BiHgO2Cl (P21/m)
functional: r²SCAN+rVV10
bulk modulus: 49 GPa